Computed values

1. MoFe3Si2 in P4/mmm, +0.8% uniaxial strain along [001]: DFT (LDA) cell volume per atom 10.8 Å^3/atom
2. BaCa3Ge8 in R32, -3% uniaxial strain along [0001]: DFT-PBEsol cell volume per atom 23.9 Å^3/atom